r²SCAN with semicore states predicts that an In atom (bonded to 5 O at 2.03 to 2.20 Å) in amorphous multicomponent oxide with In, Ga and Zn cations in a mole ratio of 10:1:1 (quenched structure 4, no defects) (remark: such values missed their lab check, which had only other elements; a learned potential made the glass) has a quadrupole coupling constant C_Q of ¹¹⁵In of -213 MHz.
HSE06 on r²SCAN geometries predicts that an In atom (bonded to 6 O; 2.60 Å from the defect) at interstitial H (charge +1; as a hydroxyl; nearest metals Zn at 2.3 Å, Zn at 2.6 Å, In at 2.6 Å, In at 2.6 Å and Ga at 2.8 Å) in amorphous multicomponent oxide with In, Ga and Zn cations in a mole ratio of 5:1:3 (remark: such values missed their lab check, which had only other elements; a learned potential made the glass) has a quadrupole coupling constant C_Q of ¹¹⁵In of 135 MHz.
LAK on r²SCAN geometries predicts that an In atom (bonded to 4 O and 1 H; to 5 O without the defect; 1.92 Å from the defect) at interstitial H (charge -1; as H on metal; nearest metals Ga at 1.5 Å, In at 1.9 Å, In at 3.1 Å, Ga at 3.2 Å and Ga at 3.2 Å) in amorphous In-Ga oxide (In:Ga = 1:1) (remark: such values missed their lab check, which had only other elements; a learned potential made the glass; usually not the lowest form at this charge) has a quadrupole coupling constant C_Q of ¹¹⁵In of -200 MHz.
LAK on r²SCAN geometries predicts that an In atom (bonded to 5 O and 1 H; to 6 O without the defect; 2.11 Å from the defect) at an O vacancy holding one H (charge +1; as H on metal; the missing O was bonded to 2 In, 1 Ga and 1 Zn; nearest metals In at 2.1 Å, Zn at 2.2 Å, In at 2.2 Å, Ga at 2.5 Å and Zn at 3.0 Å) in amorphous In-Ga-Zn oxide (In:Ga:Zn = 2:1:1) (remark: such values missed their lab check, which had only other elements; a learned potential made the glass) has a quadrupole coupling constant C_Q of ¹¹⁵In of 275 MHz.
DFT-r2SCAN predicts that an In atom (with a share of the trapped electrons; neighbours O at 2.10, 2.36, 2.55 and 2.60 Å; nearest metal In at 3.32 Å; 1.81 Å from the defect) at an O vacancy (charge 0; the missing O was bonded to 3 In; nearest metals In at 1.8 Å, In at 2.3 Å, In at 2.3 Å, Ga at 3.6 Å and Zn at 3.6 Å) in amorphous InGaZnO4 of low density (5.53 g/cm³) (remark: such values missed their lab check, which had only other elements; a learned potential made the glass) has a quadrupole coupling constant C_Q of ¹¹⁵In of -432 MHz and a quadrupolar asymmetry parameter ηQ of 0.40.
LAK on r²SCAN geometries predicts that an In atom (bonded to 5 O; to 6 O without the defect; 2.42 Å from the defect) at an O vacancy (charge +2; the missing O was bonded to 2 In and 2 Zn; nearest metals Zn at 2.2 Å, In at 2.4 Å, In at 2.5 Å, Zn at 2.7 Å and Ga at 3.4 Å) in amorphous In-Ga-Zn oxide (In:Ga:Zn = 3:1:1) (remark: such values missed their lab check, which had only other elements; a learned potential made the glass) has a quadrupole coupling constant C_Q of ¹¹⁵In of 160 MHz.
LAK on r²SCAN geometries predicts that an In atom (bonded to 6 O; 3.54 Å from the defect) at an O vacancy (charge 0; the missing O was bonded to 2 In, 1 Ga and 1 Zn; nearest metals Ga at 1.6 Å, In at 1.7 Å, Zn at 2.1 Å, In at 2.5 Å and In at 3.5 Å) in amorphous multicomponent oxide with In, Ga and Zn cations in a mole ratio of 2:3:1 (remark: such values missed their lab check, which had only other elements; a learned potential made the glass) has a quadrupole coupling constant C_Q of ¹¹⁵In of 75 MHz.
LAK on r²SCAN geometries gives an In atom (neighbours O at 2.11, 2.14, 2.20, 2.20 and 2.23 Å; H at 1.90 Å; nearest metal In at 3.11 Å; 1.9 Å from the defect) at interstitial H (charge -1; as H on metal; nearest metals In at 1.9 Å, In at 2.0 Å, In at 2.8 Å, In at 2.8 Å and In at 3.3 Å) in amorphous In2O3 (remark: such values missed their lab check, which had only other elements; a learned potential made the glass; usually not the lowest form at this charge) a quadrupole coupling constant C_Q of ¹¹⁵In of 78 MHz and a quadrupolar asymmetry parameter ηQ of 0.58.
LAK on r²SCAN geometries gives an In atom (bonded to 6 O at 2.11 to 2.59 Å) in a-InZnO (In:Zn = 5:1) (quenched structure 1, no defects) (remark: such values missed their lab check, which had only other elements; a learned potential made the glass) a quadrupole coupling constant C_Q of ¹¹⁵In of -201 MHz.
DFT-r2SCAN predicts that an In atom (neighbours O at 2.03, 2.05 and 2.05 Å; H at 1.81 Å; nearest metal Zn at 3.10 Å; 1.81 Å from the defect) at an O vacancy holding one H (charge +1; as H on metal; the missing O was bonded to 1 In, 1 Ga and 2 Zn; nearest metals In at 2.0 Å, Zn at 2.3 Å, Zn at 2.4 Å, Ga at 2.7 Å and Zn at 3.5 Å) in amorphous multicomponent oxide with In, Ga and Zn cations in a mole ratio of 1:1:2 (remark: such values missed their lab check, which had only other elements; a learned potential made the glass; includes a lasting rearrangement of the glass) has a quadrupole coupling constant C_Q of ¹¹⁵In of 121 MHz and a quadrupolar asymmetry parameter ηQ of 0.86.
LAK on r²SCAN geometries predicts that an In atom (bonded to 6 O; to 5 O without the defect; 2.76 Å from the defect) at interstitial H (charge -1; as a hydroxyl; nearest metals Zn at 2.3 Å, Zn at 2.5 Å, In at 2.8 Å, In at 2.8 Å and Zn at 2.9 Å) in amorphous In-Ga-Zn oxide (In:Ga:Zn = 3:1:2) (remark: such values missed their lab check, which had only other elements; a learned potential made the glass; it may ionize in a larger cell; metals trap two of the electrons, and in HSE06 such forms are almost never as stable as charge +1) has a quadrupole coupling constant C_Q of ¹¹⁵In of -340 MHz.
DFT-r2SCAN gives an In atom (bonded to 5 O; 3.90 Å from the defect) at an O vacancy (charge 0; the missing O was bonded to 3 In and 1 Zn; nearest metals Zn at 1.9 Å, In at 2.0 Å, In at 2.1 Å, In at 2.3 Å and In at 3.7 Å) in amorphous multicomponent oxide with In, Ga and Zn cations in a mole ratio of 4:1:1 (remark: such values missed their lab check, which had only other elements; a learned potential made the glass; it may ionize in a larger cell) a quadrupole coupling constant C_Q of ¹¹⁵In of -212 MHz and a quadrupolar asymmetry parameter ηQ of 0.46.